First-principles data

According to RPBE//r2SCAN+rVV10, the reaction Hf* + pyridine(g) → Hf(py)* (py = pyridine) at a top Hf atom (originally bonded to already come out onto the surface, 6.3 Å from its site, and has 6 F) on fluorinated monoclinic HfO2(-111), with 18.3 F per nm² (in a rebuilt form of the surface, 1.31 nm² cell) (remark: not checked against measurements; the surface has many rebuilt forms, and lower ones may exist; the surface is metastable, as it has a lower form) has a reaction energy of the ligand's uptake of 0.20 eV.